crystal	space group	theory	computed band-gap energy [eV]
Cd4SSe3	P4/mmm	SCAN	0.0